* Sn₂SeTe, 2D form: evGW0@r2SCAN calculated smallest direct gap 1.727 eV